We ran rev-vdW-DF2 on Pt(CO) adsorbed on silicon-terminated PtSi(011) (lattice axes b < a < c) with a precoverage of 15.8 Si per nm² (slab cell with a surface area of 1.58 nm²) (remark: the surface itself rearranges; the search may have missed a lower arrangement of the layer) and found that its d(Pt_ads–Si_surf), shortest is 2.39 Å, its length of the Pt–C bond in the adsorbed state is 1.92 Å and its length of the C–O bond in the adsorbed state is 1.15 Å.